Simulation summary

Compound	Symmetry	System	Functional	Calculated lowest direct bandgap [eV]
Mg2Zn3S4Se	Cm	(010) surface, 5.9 Å film	HSE06	3.686